| Crystal | Symmetry | Theory | Remark | Top optical phonon [cm-1] |
|---|---|---|---|---|
| intermetallic Fe₂CoNi | Pmmm, no. 47 | MEAM (force field) | doubtful: it relaxed to a cell whose proportions differ from the given one's by over 8%; without LO-TO splitting | 294 |
| tungsten iron cobalt phosphide WFeCo₂P₂ | Pmn2₁, no. 31 | MACE-MPA-0 (machine-learned potential) | without LO-TO splitting | 417 |
| BiSbSeTe₂ | C2/m, no. 12 | PET-OMat-S+D3(BJ) (machine-learned potential) | without LO-TO splitting | 166 |
| Hf4TiN5 | I4/mmm | DFT (PBEsol) | without LO-TO splitting | 643 |
| cobalt nickel fluoride CoNiF₄ | Cmmm, no. 65 | CHGNet 0.3.0 (machine-learned potential) | without LO-TO splitting | 393 |
| ordered LiZnP₀.₅As₀.₅ | R3m, no. 160 | PET-OMat-S (machine-learned potential) | without LO-TO splitting | 378 |
| intermetallic Fe₃CoPdNi | Amm2, no. 38 | MACE-MPA-0 (machine-learned potential) | without LO-TO splitting | 221 |
| hafnium zirconium nitride HfZrN | Cmmm, no. 65 | SevenNet-0 (machine-learned potential) | without LO-TO splitting | 477 |
| ordered WSi₁.₅Ge₀.₅ | Amm2, no. 38 | PET-MAD-S 1.6 (machine-learned potential) | without LO-TO splitting | 417 |
| cadmium copper germanide CdCuGe | Ima2, no. 46 | PET-MAD-S 1.6 (machine-learned potential) | without LO-TO splitting | 218 |
| VBGe₂ | P3m1, no. 156 | DFT (PBEsol) | without LO-TO splitting | 481 |
| magnesium iron fluoride MgFeF₄ | Cmmm, no. 65 | DFT (PBEsol) | without LO-TO splitting | 502 |
| intermetallic PtCuSn₂ | Pnnm, no. 58 | PET-OMat-S (machine-learned potential) | without LO-TO splitting | 234 |
| intermetallic CoNi₂Al₂ | Imm2, no. 44 | SevenNet-0 (machine-learned potential) | doubtful: it relaxed to a cell whose proportions differ from the given one's by over 8%; without LO-TO splitting | 405 |
| ordered CdS₀.₆Se₀.₂Te₀.₂ | R3m, no. 160 | Stillinger-Weber (force field) | without LO-TO splitting | 367 |
| ordered GaAs₀.₈Sb₀.₂ | R3m, no. 160 | PET-MAD-S 1.6+D3(BJ) (machine-learned potential) | without LO-TO splitting | 277 |
| ordered InP₀.₅Sb₀.₅ | R-3m, no. 166 | MACE-MPA-0 (machine-learned potential) | without LO-TO splitting | 160 |
| Bi₂Sb₄Te₉ | C2/m, no. 12 | PET-OMAD-S+D3(BJ) (machine-learned potential) | without LO-TO splitting | 157 |
| platinum palladium silicide PtPdSi₂ | Pmn2₁, no. 31 | PET-MAD-S 1.6 (machine-learned potential) | without LO-TO splitting | 389 |
| LiNiCdIn | F-43m | PET-OMat-S (machine-learned potential) | without LO-TO splitting | 348 |
| ordered LiAgCl₁.₅Br₀.₅ | R3m, no. 160 | DFT (PBEsol) | without LO-TO splitting | 347 |
| ordered Cd₀.₈Hg₀.₂S | R3m, no. 160 | DFT (PBEsol) | without LO-TO splitting | 294 |
| intermetallic MnFeCo | I4mm, no. 107 | MEAM (force field) | without LO-TO splitting | 280 |
| intermetallic NbWMo₂ | Cmm2, no. 35 | PET-MAD-S 1.6 (machine-learned potential) | without LO-TO splitting | 219 |